Computed values

With LDA, we obtain for Ge2SbScTe5 in P3m1 ((10-10) biaxial strain, ε = +0.5%) a harmonic average of the effective mass of holes over crystal directions of 0.126 m_e.